Simulation summary

Q: What does r2SCAN give for AsSnTe₃ (P2₁/m)?
A: The formation energy is -0.08 eV atom⁻¹.

Task: estimate the rev-vdW-DF2 result for indium selenide chloride (Pmmn) (at the lattice parameters of ScSeCl).
Answer: 50th-percentile optical transition energy 4.681 eV